r2SCAN molecular dynamics run on Si3N4, recoiling N atom, β-Si3N4 structure, on a threefold axis, bonded to 3 Si, 182-atom cell at 0 K, kicked about 3° off the line of one of its bonds, towards that neighbour, 3° from pointing at a bonded neighbour, 87° from the c axis, on a line that passes 0.1 Å from the Si atom 1.7 Å ahead finished: max. KE of any other atom (E_PKA = 35.7 eV) = 23.3 eV, max. KE of any other atom (E_PKA = 42.8 eV) = 28.7 eV, max. KE of any other atom (E_PKA = 46.9 eV) = 31.9 eV, max. KE of any other atom (E_PKA = 51.4 eV) = 35.5 eV, max. KE of any other atom (E_PKA = 56.3 eV) = 39.3 eV, max. KE of any other atom (E_PKA = 61.6 eV) = 43.5 eV